compound; space group; case; method; remark; result
tetragonal CdPbP₂; I4̄2d, tetragonal; -; PET-MAD-S 1.6 (machine-learned potential); -; enthalpy of formation 0.01 eV atom⁻¹
211 MAX phase vanadium aluminium carbide; -; -; hybrid DFT (HSE06); -; D(E) averaged from about 0.4 eV below to about 0.4 eV above E_F 0.403 states/eV per atom
BaEr2NiO5; Immm; (100) surface, 5.5 Å film; DFT (PBEsol); doubtful; largest atomic spin magnetic moment 2.858 Bohr magnetons
orthorhombic thallous fluoride; Pmmn, orthorhombic; (010)-oriented surface, 8.9 Å thin film; WC; -; theoretical bandgap energy 3.34 eV
tetragonal Ni₈AgCu₃Sn₄; P4/mmm, tetragonal; Sb on the Sn site (Sb_Sn) (next to 4 Ag, 2 Cu and 8 Ni), 1 out of 8; DFT (PBEsol); -; D(E) averaged from about 0.4 eV below to about 0.4 eV above E_F 0.554 states/eV per atom
orthorhombic In₄GaAlAs₆; C222, orthorhombic; Pb on the In site (Pb_In) (site 1 of 2), 1 out of 8; MS-PBEl; -; theoretical gap between the highest occupied and lowest unoccupied levels 0.000 eV
hexagonal Co₃Zn; P6̄m2, hexagonal; (112̄0)-oriented surface, 7.5 Å thin film; DFT (PBEsol); -; "D(E) averaged from about 0.2 eV below to about 0.2 eV above E_F 0.943 states/eV per atom; largest atomic spin magnetic moment 1.912 Bohr magnetons"
Ru2CoCu4Al; R3m; Mn substituting for Ru (next to 3 Al, 1 Co, 7 Cu and 3 Ru), 1 in 8; AM05; doubtful: it includes the strain energy of another functional's geometry; ΔE_sub -0.05 eV